Computed values

According to DFT-r2SCAN, BaCaPb4 [Pnma] (remark: doubtful: the cell and its end members may not have kept one structure) has an alloy formation enthalpy from the Pnma parent compounds BaPb₂ and CaPb₂ of 23.77 meV per atom.